First-principles data

Calculations on InGaS3 (Cmc21) with GGA-PBE yield a ΔE_f of -0.45 eV/atom.
With r²SCAN+U, we obtain for Li3Co5O10 (C2/c) a ΔE_f of -1.42 eV/atom.